DFT results

Compound  Symmetry  Case  Theory  Result
trigonal NaCaLaBr6  P3  (11-20)-plane biaxial strain: -2.25%  DFT (PBEsol)  lowest optical phonon at the zone centre (negative if imaginary) 41.11 cm⁻¹; mean electronic relative permittivity 4.340; long-wavelength refractive index (mean over directions) 2.083
trigonal In4B2P3As3  P3m1  P = 4 GPa  DFT (PBEsol)  lowest optical phonon at the zone centre (negative if imaginary) 20.46 cm⁻¹
cubic TiTaMnNi  F-43m  (001)-plane biaxial strain: +1%  hybrid DFT (HSE06)  lowest optical phonon at the zone centre (negative if imaginary) 158.1 cm⁻¹
orthorhombic ordered PbHf0.5Ti0.5O3  Imm2  -  DFT (PBEsol)  lowest optical phonon at the zone centre (negative if imaginary) 25.42 cm⁻¹; mean electronic relative permittivity 6.711; long-wavelength refractive index (mean over directions) 2.591
Ir2RhAl3  Cmmm  -  MACE-MPA-0 (machine-learned potential)  lowest optical phonon at the zone centre (negative if imaginary) 101.5 cm⁻¹
Sr2MgPbTe4  P2/m  -  DFT (r2SCAN)  lowest optical phonon at the zone centre (negative if imaginary) 43.23 cm⁻¹; mean electronic relative permittivity 7.532; long-wavelength refractive index (mean over directions) 2.744
CoPtSi  F-43m  on the lattice of IrPtSi  DFT (LDA)  lowest optical phonon at the zone centre (negative if imaginary) 191.5 cm⁻¹
rhombohedral V2CuC  R-3m  -  DFT (PBEsol)  lowest optical phonon at the zone centre (negative if imaginary) 103.0 cm⁻¹; resistivity from phonons at 300 K (in the basal plane) 29.19 μΩ cm; resistivity from phonons at 300 K (along c) 33.35 μΩ cm; electron-phonon coupling constant λ 0.483; electrons' mean free path at 300 K 3.484 nm
wurtzite-kesterite Ag2ZnSnS4  -  -  DFT (r2SCAN)  lowest optical phonon at the zone centre (negative if imaginary) 33.61 cm⁻¹
tetragonal LuGe2NbO8  I-4  -  DFT (r2SCAN)  lowest optical phonon at the zone centre (negative if imaginary) 146.1 cm⁻¹; mean lattice thermal conductivity at 300 K 7.387 W/(m K); lattice thermal conductivity across the c axis at 300 K 8.615 W/(m K); lattice thermal conductivity along the c axis at 300 K 4.930 W/(m K); mean lattice thermal conductivity at 300 K with a single isotope of each element 7.431 W/(m K)
TaTiNb4Si4  P4/m  +0.5% biaxial strain in the (001) plane  SevenNet-0 (machine-learned potential)  lowest optical phonon at the zone centre (negative if imaginary) 68.36 cm⁻¹
hexagonal Y2AgAuTe  P-6m2  P = 6 GPa  HISS  lowest optical phonon at the zone centre (negative if imaginary) 63.03 cm⁻¹
tetragonal Ta4AlGe  I422  -  DFT (PBEsol)  lowest optical phonon at the zone centre (negative if imaginary) 93.62 cm⁻¹; resistivity from phonons at 300 K (in the basal plane) 73.71 μΩ cm; resistivity from phonons at 300 K (along c) 29.65 μΩ cm; electron-phonon coupling constant λ 0.563; electrons' mean free path at 300 K 3.046 nm
orthorhombic Ga2AlPN2  Imm2  -  DFT (PBEsol)  lowest optical phonon at the zone centre (negative if imaginary) 128.1 cm⁻¹
tetragonal ordered Rb1.5K0.5S  P-4m2  -  PET-MAD-S 1.6 (machine-learned potential)  lowest optical phonon at the zone centre (negative if imaginary) 56.55 cm⁻¹
CdI2-type HfSe2  -  -  r²SCAN+rVV10  lowest optical phonon at the zone centre (negative if imaginary) 106.4 cm⁻¹
cubic MnRh2Sb  Fm-3m  at the lattice parameters of MnCo2Sb  hybrid DFT (HSE06)  lowest optical phonon at the zone centre (negative if imaginary) 218.8 cm⁻¹
orthorhombic BaCaCdAs2  Cmc21  -  DFT (PBEsol)  lowest optical phonon at the zone centre (negative if imaginary) 60.47 cm⁻¹
orthorhombic CdZn2S2Se  C222  +1.5% equibiaxial strain in (001), other strain components zero  PET-MAD-S 1.6 (machine-learned potential)  lowest optical phonon at the zone centre (negative if imaginary) 38.09 cm⁻¹
LaYGaAl  Amm2  -  hybrid DFT (HSE06)  lowest optical phonon at the zone centre (negative if imaginary) 100.3 cm⁻¹
Ca2NiPtIn4  Amm2  -  DFT (PBEsol)  lowest optical phonon at the zone centre (negative if imaginary) 73.73 cm⁻¹
L21 TiCu2Al  -  (110)-plane biaxial strain: +1%  hybrid DFT (HSE06)  lowest optical phonon at the zone centre (negative if imaginary) 137.5 cm⁻¹
Sc2In2C  R-3m  -  MACE-MPA-0 (machine-learned potential)  lowest optical phonon at the zone centre (negative if imaginary) 29.56 cm⁻¹
V2AlC MAX phase  P63/mmc  -3% uniaxial strain along [11-20], other dimensions held  DFT (r2SCAN)  lowest optical phonon at the zone centre (negative if imaginary) 114.8 cm⁻¹